{"compound": "CsV2SbO8", "space_group": "No. 14", "method": "DFT-r2SCAN", "volume [A^3/atom]": 16}
{"compound": "Y2CdH2", "space_group": "No. 139", "method": "DFT-PBEsol", "volume [A^3/atom]": 17}
{"compound": "Li2Mo2O7", "space_group": "No. 12", "method": "DFT-r2SCAN", "volume [A^3/atom]": 13}
{"compound": "Ca2Pd3Ga", "space_group": "No. 166", "method": "DFT-r2SCAN", "volume [A^3/atom]": 19}